Calculated properties

WC run on Mg3SbAsP4 in P-43m (remark: doubtful: the cell and its end members may not have kept one structure) finished: formation energy referenced to the P-43m phases of Mg3Sb2P4 and Mg3As2P4 = -36.81 meV atom⁻¹